amorphous InGaZnO_x (In/Ga/Zn molar ratio 3/2/1), O atom (bonded to 1 In, 1 Ga and 1 Zn; 2.71 Å from the defect) at an O vacancy holding one H (charge -1; as H on metal; the missing O was bonded to 2 In and 2 Ga; nearest metals Ga at 1.6 Å, In at 2.1 Å, Ga at 2.2 Å, In at 2.8 Å and Zn at 3.4 Å)
functional: r²SCAN
remark: not checked against measurements; a learned potential made the glass; it may ionize in a larger cell; metals trap two of the electrons, and in HSE06 such forms are almost never as stable as charge +1; without the cell's charged background, about 0.2 eV higher per unit of positive charge; with the core hole its sign may differ
initial-state O 1s binding-energy shift (relative to its element's mean in the defect-free film): -0.14 eV
initial-state O 1s binding-energy shift (relative to the same atom without the defect): 0.03 eV

C-type yttrium oxide, Bi substituting for Y, Y site in a shell of 6 O, mean radius 2.28 Å, charge states +1 and 0 with net moments of 1 μB and 0 μB respectively
functional: HSE06 + one-dimensional multiphonon theory
remark: one charge is never the lowest (negative U); the host also self-traps holes; such values missed their lab check badly, and real capture can be far faster
direct multiphonon capture cross-section at 300 K (hole capture at charge 0): 7.5e-17 cm²
direct multiphonon capture cross-section at 150 K (hole capture at charge 0): 7e-17 cm²
direct multiphonon capture cross-section at 450 K (hole capture at charge 0): 1e-16 cm²
direct multiphonon capture coefficient at 300 K (hole capture at charge 0): 5.1e-10 cm³/s
activation energy of the capture cross-section near 300 K (hole capture at charge 0): 0.01 eV

clean TiN(100) surface, one impact of a neutral 50 eV Ar atom, impinging along the normal 0.1 Å from the top atom (N), path 0.10 Å from N at the top and 0.10 Å from Ti sunk 2.2 Å below the top, 0 K substrate, depth positive below the host's top atom, negative above
functional: r2SCAN molecular dynamics
remark: one trajectory, not a mean
gain in potential energy (at 232.3 fs): 18.47 eV
gain in potential energy (at 522.6 fs): 9.75 eV

Cr at the Σ5 (210)[001] symmetric tilt grain boundary in bcc Mo, substituting for Mo on the boundary plane, one solute atom per 0.89 nm²
functional: r²SCAN
remark: this method missed its lab check
segregation energy from a substitutional site in bulk Mo (negative if bound): -0.46 eV

amorphous In-Zn oxide (In:Zn = 5:1), O atom (bonded to 2 In and 2 Zn; 2.90 Å from the defect) at an O vacancy (charge +2; the missing O was bonded to 1 In and 2 Zn; nearest metals In at 2.2 Å, Zn at 2.3 Å, Zn at 2.5 Å, In at 3.2 Å and In at 3.7 Å)
functional: r²SCAN
remark: such values missed their lab check; a learned potential made the glass
quadrupole coupling C_Q of ¹⁷O: 2.82 MHz
field-gradient asymmetry η: 0.08

monoclinic zirconia in P21/c, C interstitial, N↑ − N↓ equivalent to 0 μB at q = 0 and 1 μB at q = -1, higher-lying local minimum at q = 0
functional: r²SCAN
remark: one charge is never the lowest (negative U); this method missed its lab check
transition level above valence band (0/-1): 2.90 eV
transition level below conduction band (0/-1): 1.26 eV

amorphous In-Zn-O with In:Zn = 1:2, O atom (bonded to 2 In and 2 Zn; 2.88 Å from the defect) at an O vacancy (charge 0; the missing O was bonded to 4 Zn; nearest metals Zn at 1.6 Å, Zn at 1.7 Å, Zn at 1.8 Å, Zn at 2.4 Å and Zn at 3.4 Å)
functional: HSE06 on r2SCAN geometries
remark: such values missed their lab check; a learned potential made the glass
quadrupole coupling C_Q of ¹⁷O: 2.31 MHz

La/P co-doped tetragonal Hf0.5Zr0.5O2 (P42/nmc) with 6.25% La and 6.25% P on the cation sites, zero stress, one Hf14Zr14La2P2O64 special quasirandom structure (SQS)
functional: HSE06 on r2SCAN+rVV10 geometries
remark: not checked against measurements; the polar phase is strongly distorted; a more distorted form of the stress-free polar phase is lower; the tetragonal cell is distorted, and is tetragonal only on average
highest filled level relative to the polar Pca21 phase's (aligned at the anions): -0.14 eV
lowest empty level relative to the polar Pca21 phase's (aligned at the anions): 0.24 eV

substitutional Mg on the Ni site in amorphous Ni60Nb40, mean across local environments, one per site
functional: r²SCAN
remark: a learned potential made the glass
Bader charge of Mg: 1.52 e
Bader volume of Mg: 5.2 Å³
magnetic moment of Mg: 0 μB
distance from Mg to its nearest atom: 2.44 Å

amorphous In-Ga-Zn oxide (In:Ga:Zn = 4:1:1), O atom (neighbours Zn at 2.02 Å (which has 4 O), In at 2.16 Å (5 O), In at 2.16 Å (6 O), In at 2.39 Å (7 O)), defect-free, quenched sample 6, 1 eV broadening, energy scale calibrated to ZnO's measured peak
functional: r2SCAN with half a core hole
remark: not checked against measurements; a learned potential made the glass
peak cross-section of the O K-edge absorption (1st of 2 peaks): 0.99 Mb
peak cross-section of the O K-edge absorption (2nd of 2 peaks): 1.15 Mb

ruthenium dioxide in P42/mnm, Cl trapped at a vacancy of Ru, Cl at a site neighboring 1 O
functional: r²SCAN
remark: run without spin, though r2SCAN would give the crystal moments
vibrational energy ħω of Cl in the fixed host (lowest of three modes): 31 meV
vibrational energy ħω of Cl in the fixed host (middle of three modes): 31 meV
vibrational energy ħω of Cl in the fixed host (highest of three modes): 51 meV

wurtzite GaN in P63mc, Be on Ga's site next to interstitial Be, charge +1, Cs symmetry, local vibrational mode: the 9th highest of 10, in a phonon gap
functional: r²SCAN
share of the mode's kinetic energy (on a Ga 2.31 Å from the defect's Be): 0.03
share of the mode's kinetic energy (on a Ga 2.41 Å from the defect's Be, the higher in share of 2 such): 0.03
share of the mode's kinetic energy (on a Ga 2.41 Å from the defect's Be, the lower in share of 2 such): 0.03

In2O3 in the amorphous state, metal with a share of the trapped electrons at an O vacancy holding one H (charge -1; with two electrons trapped on metals)
functional: LAK on r2SCAN geometries
remark: such values missed their lab check, which had only other elements; a learned potential made the glass; most sites may ionize in a larger cell; some sites aren't minima in HSE06; some sites include a lasting rearrangement of the glass; most sites are probably less stable than at charge +1
size of the quadrupole coupling C_Q of ¹¹⁵In (mean over the 5 sites where it's bonded to 5 O): 179 MHz

gas-phase dissociative electron attachment e⁻ + Te(NHMe)(NEtMe) → Te(NEtMe)⁻ + NHMe
functional: ωB97M-V//ωB97X-D3(BJ)
remark: not checked against measurements
thermochemical threshold energy at 0 K: 0.33 eV

α-cristobalite SiO2(101) surface with 4.9 single silanol groups per nm², C atom (in C2H6GaO3; bonded to 3 H and O) of the adsorbed product of the step O-GaMe2* + O3 → O-GaMe(OOOMe)* (earlier: GaMe3 binds at O-H and loses Me as CH4), at a coverage of 0.61/nm²
functional: HSE06 ΔSCF on r2SCAN+rVV10 geometries
remark: its lab check passed, but had no case like this; the product may have lower forms
core-level C 1s binding energy (from the vacuum level of the adsorbate-free surface, calibrated to one measured line): 291.58 eV

aqueous oxidation of the Si-Si bond of SiH(OH)-SiH2 in the ring SiH(OH)(SiH2)5 (a cluster model of amorphous silicon) by H2O2, 3 more waters included explicitly, 1 mol dm⁻³ etchant, oxidation proceeds stepwise
functional: B3LYP-D4/C-PCM
remark: this method missed its lab check
Gibbs energy rise at 25 °C (between the two points that set ωB97M-V's barrier): 96.5 kJ/mol

amorphous InGaZnO_x (In/Ga/Zn molar ratio 5/1/3), In atom (bonded to 5 O; to 6 O without the defect; 3.91 Å from the defect) at an O vacancy (charge +2; the missing O was bonded to 3 In and 1 Zn; nearest metals Zn at 2.1 Å, In at 2.5 Å, In at 2.6 Å, In at 2.8 Å and Zn at 3.1 Å)
functional: r²SCAN
remark: such values missed their lab check, which had only other elements; a learned potential made the glass; includes a lasting rearrangement of the glass
quadrupole coupling C_Q of ¹¹⁵In: -281 MHz
field-gradient asymmetry η: 0.48

amorphous Ga-Zn-O with Ga:Zn = 1:5, Zn atom (bonded to 4 O; 2.07 Å from the defect) at an O vacancy (charge +2; the missing O was bonded to 1 Ga and 3 Zn; nearest metals Zn at 1.8 Å, Zn at 2.1 Å, Zn at 2.3 Å, Ga at 2.5 Å and Zn at 3.2 Å)
functional: r²SCAN
remark: such values missed their lab check; a learned potential made the glass
quadrupole coupling C_Q of ⁶⁷Zn: 35.0 MHz
field-gradient asymmetry η: 0.63

C on Ga's site with added H near the interface of Al2O3 on GaN(0001), depth 3.3 Å in the GaN, Ga-polar (0001) face against Al2O3, interface 1
functional: HISS
remark: one site in one model; the passivant doesn't stay bonded at the defect; not checked against measurements
passivation reaction energy (negative if exothermic) exchanging atoms with H2 molecules (Fermi level at mid-gap of GaN): -1.27 eV

hafnium oxide in Pca21, Si substituting for Hf, net magnetization 1 μB (q = +1), 0 μB (q = 0)
functional: DD-r2SCAN
transition level above valence band (+1/0): 1.41 eV
transition level below conduction band (+1/0): 5.46 eV

RhCl(CO)2 adsorbed on Si-terminated MnP-structured RhSi(011) (b < a < c) precovered with 7.6 I nm⁻², slab area 1.58 × 10⁻¹⁴ cm² per cell
functional: r2SCAN+rVV10//rev-vdW-DF2
remark: the same calculation in rev-vdW-DF2 missed its lab check on clean surfaces; it may split as it lands; it binds differently on the clean surface
change in adsorption energy from the clean surface (positive if weaker): 2.41 eV

amorphous InGaZnO_x (In/Ga/Zn molar ratio 1/4/1), Ga atom (neighbours O at 1.84, 1.90, 1.96 and 1.96 Å; H at 1.70 Å; nearest metal Ga at 3.20 Å; 1.7 Å from the defect) at interstitial H (charge -1; as H on metal; nearest metals Ga at 1.7 Å, Ga at 1.8 Å, Ga at 2.7 Å, Ga at 2.9 Å and Zn at 3.2 Å)
functional: HSE06 ΔSCF on r2SCAN geometries
remark: not checked against measurements; a learned potential made the glass; usually not the lowest form at this charge; without the cell's charged background, about 0.2 eV higher per unit of positive charge
core-level Ga 2p binding-energy shift (relative to its element's mean in the defect-free film): -0.54 eV

ordered In0.25Al0.75As in P-43m, Si interstitial, alloy with an ordered atomic arrangement
functional: r2SCAN with HSE06 band edges
remark: a charge may not be stable; a lower state may be missing; a further charge may be stable
lowest stable charge: -2 e

diamond-cubic Ge in Fd-3m, C on Ge's site next to a vacancy of Ge, at the measured lattice, charge -3, spin 1/2, about Cs symmetry, nucleus: Ge with 4 Ge at 2.45 to 2.49 Å, 3.54 Å from the atom with the most spin, mean of 2 alike
functional: DD-PBE0 on HSE06 geometries
net spin on the atom (in its Voronoi cell): 0.039 electrons

single Cl-for-O substitution in an amorphous InGaZnO4 model obtained by cooling at 270 K ps⁻¹, O site, defect-free cell: d(O–Ga) = 1.87 Å, d(O–Zn) = 2.03, 2.05 Å, d(O–In) = 2.26 Å
functional: DD-PBE0
remark: a learned potential made the glass; not checked against measurements; one site in one model; includes a lasting rearrangement of the glass
Fermi level, counted upwards from the conduction band minimum, at which the ion takes two electrons and parts into a neutral O vacancy and a distant ion (charge +1): 0.37 eV

aqueous cleavage of the Si-O bond of Si(OH)3-OPO(OH)2 (a cluster model of phosphosilicate glass) by F⁻ with NH4⁺, extra explicit H2O: 3, etchant: 1 mol/L, preassociated, mechanism: associative
functional: LC-ωPBE-D3(BJ)/SMD//B3LYP-D4
remark: this method missed its lab check
Gibbs energy barrier at 25 °C (largest rise from the reactants or any minimum reached first): 35.9 kJ/mol
log10 of the Eyring rate per bond in s⁻¹ (25 °C, 1 mol/L of preassociated etchant): 6.5

bare Si(111), with adatoms and rest atoms (2×2), surface Si atom (bonded to 4 Si, and to O of the adsorbate; level with the adsorbate-free surface's top heavy atom) beside intact adsorbed EtOH, coverage 0.65 per nm²
functional: PBEsol ΔSCF on r2SCAN+rVV10 geometries
remark: the real surface's full reconstruction is left out
core-level Si 2p3/2 binding energy (from the vacuum level of the adsorbate-free surface, calibrated to one measured line): 105.26 eV
core-level Si 2p3/2 binding-energy shift (relative to the substrate's own line): 1.04 eV

ordered Hf0.5Zr0.5O2 in Pc, Sr substituting for Hf adjacent to F substituting for O, ordered alloy, ground-state structure in each charge state
functional: HSE
remark: not checked against measurements
relaxation volume (charge -3, Fermi level at the valence band top): 16.4 Å³
relaxation volume (charge -3, Fermi level at the conduction band bottom): 11.1 Å³

O-deficient, Pr-doped monoclinic HfO2 (P21/c), 18.8% of cation sites holding Pr and 4.69% of O sites empty for charge neutrality, zero stress, one Hf26Pr6O61 special quasirandom structure (SQS)
functional: r2SCAN+rVV10
mean Bader charge of Pr: 2.21 e
mean Bader charge of Hf: 2.70 e
mean Bader charge of O: -1.37 e

uncoated rutile-phase SnO2(110), ordered monolayer of the phosphonic acid C12H11O3P (R-PO(OH)2 → RPO3H* + H*, R = biphenyl-4-yl, H* on a surface anion), 3.11 × 10¹⁴ molecules/cm², 2 per cell
functional: rev-vdW-DF2
remark: this kind of calculation missed its lab check; sensitive to the slab's thickness; a proton has passed between the heads, so the equation gives their average form
monolayer thickness (from the uncoated surface's top atom to the molecules', not counting H): 8.4 Å

gaseous Cu(N2), name: (dinitrogen)copper
functional: binary-encounter-Bethe (BEB) theory on G0W0 levels//ωB97X-D3(BJ)
remark: not checked against measurements
total electron-impact ionization cross section at 8 eV: 0.129 Å²
total electron-impact ionization cross section at 10 eV: 0.616 Å²
total electron-impact ionization cross section at 12 eV: 1.28 Å²
total electron-impact ionization cross section at 15 eV: 2.09 Å²
total electron-impact ionization cross section at 20 eV: 3.39 Å²
total electron-impact ionization cross section at 30 eV: 5.34 Å²

niobium arsenide in I41md, free-standing 1.81 nm thick (112) film, 16 atomic planes, asymmetric terminations, upper face ending in Nb, 300 K, conduction in the [1-10] direction, site-projected within atomic spheres
functional: r²SCAN
remark: magnetic here, unlike the bulk, perhaps spuriously; functionals differ widely on its moments; another spin state competes; the density wasn't fully converged
share of the ballistic conductance (layer 7 from the top, Nb): 6.6 %
share of the ballistic conductance (layer 8 from the top, As): 0.7 %
share of the ballistic conductance (layer 9 from the top, Nb): 6.0 %
share of the ballistic conductance (layer 10 from the top, As): 0.7 %
share of the ballistic conductance (layer 11 from the top, Nb): 7.3 %
share of the ballistic conductance (layer 12 from the top, As): 0.8 %